| crystal | symmetry | system | theory | remark | result |
|---|---|---|---|---|---|
| intermetallic Ca2MgCu2 | P-3m1, trigonal | Al-for-Mg substitution (AlMg), 1 of 6 replaced | GAM | doubtful: it relaxed to a cell whose proportions differ from the given one's by over 8% | density of states within about 0.4 eV of the Fermi level 0.688 states/eV per atom |
| intermetallic Pd9Ag2Sn | P4/mmm, tetragonal | In-for-Sn substitution (InSn), 1 of 4 replaced | DFT-PBEsol | - | substitution energy 0.3 eV |
| zinc-blende SiGe | F-43m | Na substituting for Si, 1 in 27 | r2SCAN+rVV10 | doubtful | net spin moment of the cell 1 μB |
| zirconium titanium nitride ZrTi6N7 | R-3m, rhombohedral | - | DFT-r2SCAN | - | density of states within about 0.4 eV of the Fermi level 0.394 states/eV per atom |
| intermetallic Ir4Pd5 | I4/mmm, tetragonal | - | PET-OMat-S (machine-learned potential) | - | formation energy 0.1 eV/atom |
| ordered Mg0.5Hg0.5O | C2/c, monoclinic | (001) surface, 10.7 Å thick film | rSCAN | doubtful: it includes the strain energy of another functional's geometry | surface energy 0.4 J/m2 |
| intermetallic Ni3Cu2Al5 | Cmmm, orthorhombic | (100) surface, 6.1 Å thick film | DFT-PBEsol | - | surface energy 1.6 J/m2 |
| BaMgAu | P-6m2 | Sr substituting for Ba, 1 in 8 | r2SCAN+SOC | - | substitution energy 0.0 eV |
| TaW3Se8 | Imm2 | neutral W-on-Se antisite (site 1 of 4), 24-atom cell, from the pure elements | MACE-MPA-0 (machine-learned potential) | doubtful: it includes the strain energy of another functional's geometry | formation energy 5.1 eV |
| BaSrMgTaO6 | F-43m, cubic | Zr-for-Sr substitution (ZrSr), 1 of 4 replaced | DFT-PBEsol | - | substitution energy -3.9 eV |
| lanthanum aluminum silicide La2AlSi | Pmc2_1, orthorhombic | (010) surface, 6.1 Å thick film | DFT (LDA) | - | work function 3.3 eV |
| intermetallic Hf2In4Ga | P4/mbm, tetragonal | neutral vacant Ga site (VGa), 28-atom supercell, referenced to the pure elements | DFT-r2SCAN | - | formation energy 2.3 eV |